DFT results

formula, space group, system, method, remark, result
AcOH, R-3m, "(10-10) surface, 4.8 Å film", HSE06, -, electron affinity 1.9 eV
Ca2Ir2GaSi, No. 99, -, HSE12, -, theoretical VBM–CBM gap 0.0 eV
Ca2Ir4CuGe3, No. 21, "Si substituting for Ge (Si_Ge) (4-fold site), substitution level 1/9", r2SCAN, -, substitution energy -0.5 eV
ordered Cd0.5Zn0.5S, No. 31, "(100) facet, film 3.9 angstroms in thickness", HSE06, -, theoretical VBM–CBM gap 3.7 eV
Zr6CuAs2, No. 189, "(10-10) facet, film 12.8 angstroms in thickness", optPBE-vdW, -, theoretical VBM–CBM gap 0.0 eV
Mg3YCu3, No. 176, "(0001) facet, film 10.9 angstroms in thickness", PBEsol, -, work function φ 3.7 eV
C40 CrSi2, P6222, "Cl substituting for Cr, 1 in 9", r2SCAN, -, theoretical energy separation between the highest filled and lowest empty states 0.000 eV
ZrPdGe, No. 11, "(010) facet, film 3.9 angstroms in thickness", HSE06, -, theoretical VBM–CBM gap 0.4 eV
TiRu3Al2, No. 123, "neutral vacant Ru site (Vac_Ru) (next to 8 Al), 24-site supercell, all Δμ = 0 relative to the elemental phases", MACE-MPA-0 (machine-learned potential), -, energy of formation 1.2 eV
Y4NbN5, No. 79, "(110) facet, film 5.3 angstroms in thickness", PBEsol+DMFT, -, theoretical VBM–CBM gap 0.0 eV
CoCuF6, No. 148, -, r2SCAN, "doubtful: the run may have ended in a false, metastable or unconverged electronic or spin state", density of states within about 0.4 eV of the Fermi energy 0.399 states/eV per atom; spin polarization around the Fermi energy -73.27 %
IrPd3As8, R-3, "P substituting for As (next to 1 As and 3 Pd), 1 in 16", HSE06, -, density of states within about 0.4 eV of the Fermi energy 0.253 states/eV per atom